According to r²SCAN, an O vacancy plus S close to the interface between orthorhombic-phase Hf0.5Zr0.5O2(100) and amorphous SiO2 (0.3 Å deep in the o-phase Hf0.5Zr0.5O2, relative to interface 1) (remark: one site in one model; shallow levels aren't counted; a charge that is stable in HSE06 wasn't tried in r2SCAN) has a preferred charge state with E_F at the top of the valence band of orthorhombic Hf0.5Zr0.5O2 of 2 e and a favored charge state at E_F = E_C of orthorhombic Hf0.5Zr0.5O2 of 0.00 e.